At the harmonic transition-state theory on r²SCAN+rVV10//rev-vdW-DF2 level, Al(C2H5)3* → Al(C2H5)2* + C2H5* on acac-precovered (2.5 nm⁻²) Al/Sc-terminated Al3Sc(111) (2.03 nm² cell, acac: acetylacetonate) (remark: the same calculation in rev-vdW-DF2 missed its lab check on clean surfaces' barriers; the layer rearranges into a higher form than its reference, and a lower one may exist; may be too fast, as any rise to the separated fragments isn't counted) shows a log10 of the forward rate constant in s⁻¹ (200 °C) of 5.4, a log10 of the forward rate constant in s⁻¹ (300 °C) of 6.7 and a log10 of the forward rate constant in s⁻¹ (400 °C) of 7.5.

According to harmonic transition-state theory on r²SCAN+rVV10//rev-vdW-DF2, the reaction SiHCl3* → SiCl3* + H* on Co/Si-terminated CoSi(100) precovered with 3.2 Me-amd per nm² (1.56 nm² cell, Me-amd: N,N'-dimethylacetamidinate) (remark: the same calculation in rev-vdW-DF2 missed its lab check on clean surfaces' barriers; the layer has a lower arrangement that the search missed; a lower path may have been missed; the saddle is mainly another motion than the bond's breaking; the slab's lower magnetic state isn't used; may be too fast, as any rise to the separated fragments isn't counted) has a log10 of the forward rate constant in s⁻¹ (200 °C) of 6.5, a log10 of the forward rate constant in s⁻¹ (300 °C) of 7.3, a log10 of the forward rate constant in s⁻¹ (400 °C) of 7.9 and a log10 of the reaction probability per collision from the gas (300 °C, if the layer doesn't block it) of -3.8.

According to harmonic transition-state theory on rev-vdW-DF2, the reaction NiCp(NO)* → Ni(Cp)* + NO* on Ni/Si-terminated NiSi(111) precovered with 5.2 CH3 per nm² (1.16 nm² cell) (remark: this method missed its lab check on clean surfaces' barriers; the layer rearranges into a higher form than its reference, and a lower one may exist; an adsorbed state may be short-lived; may be too fast, as any rise to the separated fragments isn't counted) has a log10 of the forward rate constant in s⁻¹ (200 °C) of 8.5, a log10 of the forward rate constant in s⁻¹ (300 °C) of 9.2 and a log10 of the forward rate constant in s⁻¹ (400 °C) of 9.7.

According to harmonic transition-state theory on RPBE//rev-vdW-DF2, the reaction Ru(acac)2(CO)2* + O* → Ru(CH3C(O)CHC(CH2)O)(acac)(CO)2* + OH* on Ru(10-15) precovered with 5.9 O per nm² (1.69 nm² cell, acac: acetylacetonate) (remark: the layer rearranges into a higher form than its reference, and a lower one may exist; the search may have missed a lower arrangement of the layer; may be too fast, as any rise to the separated fragments isn't counted) has a log10 of the forward rate constant in s⁻¹ (200 °C, per site at unit coverages) of -1.8, a log10 of the forward rate constant in s⁻¹ (300 °C, per site at unit coverages) of 0.7 and a log10 of the forward rate constant in s⁻¹ (400 °C, per site at unit coverages) of 2.6.

According to harmonic transition-state theory on rev-vdW-DF2, the reaction NiCp(NO)* → Ni(NO)* + (Cp)* on Ni(111) (remark: this method missed its lab check on barriers; only an estimate, as no saddle converged) has a log10 of the forward rate constant in s⁻¹ (200 °C) of 6.8, a log10 of the forward rate constant in s⁻¹ (300 °C) of 7.7, a log10 of the forward rate constant in s⁻¹ (400 °C) of 8.4 and a log10 of the reaction probability per collision from the gas (300 °C) of 0.0.

According to harmonic transition-state theory on r²SCAN+rVV10//rev-vdW-DF2, H–N bond scission of NH* to H* + N* over the Al termination of Ni2Al3(10-11) (remark: the same calculation in rev-vdW-DF2 missed its lab check on barriers) has a log10 of the forward rate constant in s⁻¹ (200 °C) of -1.3, a log10 of the forward rate constant in s⁻¹ (300 °C) of 1.2, a log10 of the forward rate constant in s⁻¹ (400 °C) of 3.0 and a log10 of the backward rate constant in s⁻¹ (300 °C, per site at unit coverages) of -4.9.

At the harmonic transition-state theory on r²SCAN+rVV10//rev-vdW-DF2 level, the reaction Ti(CH3)Cl3* → TiCl3* + CH3* on Al-terminated γ-TiAl(110) precovered with 8.8 Cl per nm² (cell cross-section 1.37 nm^2) (remark: the same calculation in rev-vdW-DF2 missed its lab check on clean surfaces' barriers; the surface itself rearranges; the layer rearranges into a lower form than its reference; an adsorbed state may be short-lived; the layer has a lower arrangement that the search missed; counts from the reactant's rearranged layer; the top may be too high, as its layer is in a higher form than the reactant's; the search may have missed a lower arrangement of the layer; may include a further rebuilding of the surface; the layer is metastable; no saddle, and the path may rise further; the slab's lower magnetic state isn't used; may be too fast, as any rise to the separated fragments isn't counted) shows a log10 of the forward rate constant in s⁻¹ (200 °C) of -8.5, a log10 of the forward rate constant in s⁻¹ (300 °C) of -5.4 and a log10 of the forward rate constant in s⁻¹ (400 °C) of -3.1.

According to harmonic transition-state theory on rev-vdW-DF2, the decomposition of adsorbed COOH to adsorbed CO2 and adsorbed H on silicon-terminated HfSi(210) (indexed with b < c < a) (remark: this method missed its lab check on barriers) has a log10 of the forward rate constant in s⁻¹ (200 °C) of 9.1, a log10 of the forward rate constant in s⁻¹ (300 °C) of 9.8, a log10 of the forward rate constant in s⁻¹ (400 °C) of 10.3 and a log10 of the backward rate constant in s⁻¹ (300 °C, per site at unit coverages) of 2.4.

According to harmonic transition-state theory on rev-vdW-DF2, the reaction Ti(N(CH3)2)Cl* → TiCl* + N(CH3)2* on N/Ti-terminated TiN(100) (remark: this method missed its lab check on barriers; an earlier saddle may be higher) has a log10 of the forward rate constant in s⁻¹ (200 °C) of -5.7, a log10 of the forward rate constant in s⁻¹ (300 °C) of -2.4, a log10 of the forward rate constant in s⁻¹ (400 °C) of -0.1 and a log10 of the backward rate constant in s⁻¹ (300 °C, per site at unit coverages) of 11.6.

At the harmonic transition-state theory on rev-vdW-DF2 level, the reaction MoH2Cp2* → MoH2(cyclo[CCHCHCHCH])(Cp)* + H* on Mo/Si-terminated tetragonal MoSi2(110) (remark: this method missed its lab check on barriers) shows a log10 of the forward rate constant in s⁻¹ (200 °C) of 9.7, a log10 of the forward rate constant in s⁻¹ (300 °C) of 10.2, a log10 of the forward rate constant in s⁻¹ (400 °C) of 10.6 and a log10 of the reaction probability per collision from the gas (300 °C) of 0.0.

According to harmonic transition-state theory on RPBE//rev-vdW-DF2, the surface reaction N2H4* → NH2NH* + H* over Ir(111) at a Me-amd coverage of 2.5 per nm² (1.61 nm² cell, Me-amd: N,N'-dimethylacetamidinate) has a log10 of the forward rate constant in s⁻¹ (200 °C) of 5.0, a log10 of the forward rate constant in s⁻¹ (300 °C) of 6.3, a log10 of the forward rate constant in s⁻¹ (400 °C) of 7.2 and a log10 of the backward rate constant in s⁻¹ (300 °C, per site at unit coverages) of 6.6.

According to harmonic transition-state theory on r²SCAN+rVV10//rev-vdW-DF2, the reaction Al(N(CH3)2)(MeCp)* → Al(MeCp)* + N(CH3)2* on Al-terminated D023-ZrAl3(110) (remark: the same calculation in rev-vdW-DF2 missed its lab check on barriers) has a log10 of the forward rate constant in s⁻¹ (200 °C) of 4.4, a log10 of the forward rate constant in s⁻¹ (300 °C) of 6.0, a log10 of the forward rate constant in s⁻¹ (400 °C) of 7.1 and a log10 of the backward rate constant in s⁻¹ (300 °C, per site at unit coverages) of 4.3.

According to harmonic transition-state theory on RPBE//rev-vdW-DF2, the Langmuir–Hinshelwood step HI* + O* → OH* + I* on the (110) surface of Mo precovered with 10.7 O per nm² (cell cross-section 1.12 nm^2) (remark: the layer has a lower arrangement that the search missed) has a log10 of the forward rate constant in s⁻¹ (200 °C, per site at unit coverages) of 2.6, a log10 of the forward rate constant in s⁻¹ (300 °C, per site at unit coverages) of 4.4, a log10 of the forward rate constant in s⁻¹ (400 °C, per site at unit coverages) of 5.6 and a log10 of the backward rate constant in s⁻¹ (300 °C, per site at unit coverages) of -2.5.

At the harmonic transition-state theory on RPBE//rev-vdW-DF2 level, the reaction AlCl3* → AlCl2* + Cl* on Al-terminated θ-CuAl2(001) precovered with 2.2 dmap per nm² (1.83 nm² cell, dmap: 1-dimethylamino-2-propoxide) (remark: the surface itself rearranges; the layer rearranges into a higher form than its reference, and a lower one may exist; may be too fast, as any rise to the separated fragments isn't counted) shows a log10 of the forward rate constant in s⁻¹ (200 °C) of 5.0, a log10 of the forward rate constant in s⁻¹ (300 °C) of 6.3 and a log10 of the forward rate constant in s⁻¹ (400 °C) of 7.2.

According to harmonic transition-state theory on RPBE//rev-vdW-DF2, the bond-breaking step that turns adsorbed CH2CNH into adsorbed CH2CN plus hydrogen adatom on Hf/N-terminated HfN(100) has a log10 of the forward rate constant in s⁻¹ (200 °C) of 2.8, a log10 of the forward rate constant in s⁻¹ (300 °C) of 4.7, a log10 of the forward rate constant in s⁻¹ (400 °C) of 6.1, a log10 of the backward rate constant in s⁻¹ (300 °C, per site at unit coverages) of -2.7 and a log10 of the reaction probability per collision from the gas (300 °C) of 0.0.

According to harmonic transition-state theory on r²SCAN+rVV10//rev-vdW-DF2, the reaction cyclo[CCCCHCHCH]* → CCHCHCHCC* on Si/Ti-terminated C54-TiSi2(131) (axes a < b < c) (remark: the same calculation in rev-vdW-DF2 missed its lab check on barriers) has a log10 of the forward rate constant in s⁻¹ (200 °C) of 0.1, a log10 of the forward rate constant in s⁻¹ (300 °C) of 2.3, a log10 of the forward rate constant in s⁻¹ (400 °C) of 3.9 and a log10 of the backward rate constant in s⁻¹ (300 °C) of 0.9.